DFT results

Q: What does GGA-PBE give for Rh$_7$Sb$_8$ (C2/m)?
A: The volume per atom is 20.2 A^3/atom.

Q: What does r²SCAN give for CdI2-type TiCl2 (P-3m1)?
A: The theoretical energy band gap is 0.80 eV.

Q: What does HSE give for NaBiCl4 (I41/a)?
A: The theoretical direct band gap is 4.56 eV.

Q: What does r²SCAN give for BiPO4 (P21/m)?
A: The ΔE for O$_2$ release is 6.18 eV per molecule and the mass loss as O$_2$ in the first decomposition step is 3.9 %.